DFT results

r2SCAN meta-GGA gives the (010) surface of TiAl2 [Pmmn] (9.4 Å film) a density of states within about 0.2 eV of the Fermi level of 0.752 states/eV per atom.
DFT (PBEsol) predicts that RuIr₅Ga₄ intermetallic [P4/mmm] has a density of states within about 0.2 eV of the Fermi level of 0.507 states/eV per atom, a shear modulus (Hill average) of 93.44 GPa, a Young's modulus (Hill average) of 250.5 GPa, an elastic constant C11 of 465.9 GPa, an elastic constant C12 of 112.7 GPa and an elastic constant C13 of 228.2 GPa.